Simulation summary

RbCuSe (P6_3/mmc)
functional: HSE06
remark: doubtful: it includes the strain energy of another functional's geometry
formation energy per atom: -0.81 eV atom⁻¹

Y2BiTe (Imma)
functional: WC
theoretical band gap Eg: 0.00 eV

Hf6VSb2 (P-62m)
functional: LDA (VWN)
DOS near EF (about ±0.2 eV): 0.798 states/eV per atom

CrPt2Al4 (R-3m)
functional: optB88-vdW
theoretical band gap Eg: 0.00 eV

BaTeWO6 (P3)
functional: HSE06
remark: doubtful
harmonic mean of the directional hole effective masses: 4.815 m0

CsPbInCl6 (P312), +1.5% biaxial strain in the (0001) plane, other dimensions held
functional: HSE06
mean NN distance: 2.704 Å
d_min(Cl–first shell): 2.545 Å
maximum first-shell bond length around chlorine: 2.545 Å

K2NiF4-type Ca2GeO4, +1% uniaxial strain along [110]
functional: r2SCAN
total energy per atom referenced to zero strain: 0.713 meV per atom
uniaxial stress (tension positive): 2.244 GPa

ScPtNS (P4/mmm)
functional: PET-OMat-S (machine-learned potential)
formation energy per atom: -0.64 eV atom⁻¹